polar Pca2_1 Hf0.5Zr0.5O2(001) slab between the (110) faces of two molybdenum electrodes shorted together, 8 cation planes thick, ordered alloy, bcc Mo strained to fit the film, abrupt single-domain model, polarization counted from cubic fluorite, with 1/2 O added for each outermost cation at its top interface, polarized toward the top interface; LDA on r2SCAN+rVV10 geometries (remark: not checked against measurements); out-of-plane electric field in the film (negative if it opposes the polarization): -0.4 MV/cm
a shorted capacitor of polar (Pca21) Hf0.5Zr0.5O2 (111) between Ru(0001) electrodes, 6 cation planes thick, ordered alloy, hcp Ru strained to fit the film, abrupt single-domain model, polarization counted from cubic fluorite, with 1/2 O removed and 1/2 N added for each outermost cation at its top interface, polarized away from the top interface; r2SCAN+rVV10 (remark: not checked against measurements); out-of-plane electric field in the film (negative if it opposes the polarization): 2.6 MV/cm
a shorted capacitor of tetragonal (P4mm) PbZr0.5Ti0.5O3 (001) between O-ended RuO2(101) electrodes, 11 cation planes thick, ending in PbO, ordered alloy, rutile RuO2 strained to fit the film, single domain; TASK on r2SCAN+rVV10 geometries (remark: not checked against measurements; the electrode is strained by up to 5.5%; an interface reacted); out-of-plane electric field in the film (negative if it opposes the polarization): -5.0 MV/cm
Ta(110)/w-Al0.67Sc0.33N(0001)/Ta(110) capacitor in short circuit, 8 cation planes thick, ordered alloy with zigzag chains of the rarer cation, bcc Ta strained to fit the film, single domain; LDA on r2SCAN+rVV10 geometries (remark: not checked against measurements; the electrode is strained by up to 5.2%; an interface reacted); out-of-plane electric field in the film (negative if it opposes the polarization): 0.3 MV/cm